r²SCAN gives AlHfO₃F (Pc) a bulk modulus of 155 GPa.

r²SCAN predicts that Sr4Zn2Ge (Pnma) has a bulk modulus of 29 GPa.

r2SCAN+rVV10 gives ZrPt2Sn3 (Pn-3m) a bulk modulus of 133 GPa.

r2SCAN+U gives the cesium vanadium fluoride CsVF₃ (R3̄m) a bulk modulus of 42 GPa.

r2SCAN+rVV10 predicts that VO₂F (P2₁/c) has a bulk modulus of 20 GPa.

r²SCAN gives the tantalum carbide Ta₄C₃ (Pm3̄m) a bulk modulus of 309 GPa.

r²SCAN gives Na₃Mg₄Au₃Sb₂O₁₂ (C2/m) a bulk modulus of 116 GPa.

r2SCAN+rVV10 gives Sc₄GeSi₂Te (Cmcm) a bulk modulus of 76 GPa.

r²SCAN predicts that the zirconium cadmium indium nitride Zr₃₆Cd₁₅In₃N₁₉ (P3m1) has a bulk modulus of 130 GPa.

r²SCAN gives the indium titanium sulfide InTi₄S₈ (R3̄m) a bulk modulus of 31 GPa.

r²SCAN predicts that the Ta-Ni-Pd compound Ta₂Ni₃Pd₃ (P2₁/m) has a bulk modulus of 234 GPa.

r²SCAN predicts that the tantalum vanadium phosphide Ta₃VP₄ (P6₃/mmc) has a bulk modulus of 182 GPa.

GGA-PBEsol gives WAs2 (C2/m) a bulk modulus of 164 GPa.

r²SCAN predicts that the Pd-Zn compound Pd₂Zn₁₁ (I4̄3m) has a bulk modulus of 116 GPa.

r2SCAN+rVV10 gives Ba₁₂MoSn₂SbP₁₂ (P1) a bulk modulus of 43 GPa.

r2SCAN+U predicts that ordered K₀.₅Li₀.₅CuSi₂O₅F (P1̄) has a bulk modulus of 74 GPa.

Measurements on BaO (halite, Fm-3m) find a bulk modulus of 66.2 GPa (298 K, isothermal, K' fixed at 5.7). r²SCAN predicts that NiAs-type BaO (P6₃/mmc) has a bulk modulus of 75 GPa.

r²SCAN gives Lu4NiAu3Pb4 (P-43m) a bulk modulus of 86 GPa.

r2SCAN+U predicts that CuScTi11O24 (P-1) has a bulk modulus of 184 GPa.

r²SCAN gives Dy₄O₅Se (P3̄m1) a bulk modulus of 140 GPa.

r²SCAN gives the zirconium ruthenium aluminum carbide Zr₃Ru₁₂AlC₄ (Cmmm) a bulk modulus of 275 GPa.

r²SCAN gives MgCr9Te10 (P-3m1) a bulk modulus of 63 GPa.

r²SCAN gives beta′-MoO3 (P21/c) a bulk modulus of 34 GPa.

r²SCAN gives the Ca-Sc-Pt compound Ca₂Sc₈Pt₉ (I4/mmm) a bulk modulus of 103 GPa.

Measurements on Si (diamond, Fd-3m) find a bulk modulus of 99 GPa. r²SCAN gives type-II clathrate Si (Fd3̄m) a bulk modulus of 83 GPa.

r²SCAN gives PbTaO₂N (P3₁) a bulk modulus of 127 GPa.

r²SCAN gives the yttrium tungsten nitride Y₄WN₄ (P4/nmm) a bulk modulus of 181 GPa.

r2SCAN+rVV10 gives the radium mercury selenide Ra₉Hg₂Se₉ (Cmcm) a bulk modulus of 36 GPa.

r2SCAN+rVV10 predicts that Mg2TeSe (P-6m2) has a bulk modulus of 58 GPa.

r²SCAN predicts that Ni13OsZn6Ga4 (P1) has a bulk modulus of 187 GPa.

r²SCAN gives ordered In₀.₅Ga₀.₅Ta₂Te₂ (C2/m) a bulk modulus of 30 GPa.

r2SCAN+U gives Li4Fe3CrO8 (Pmma) a bulk modulus of 139 GPa.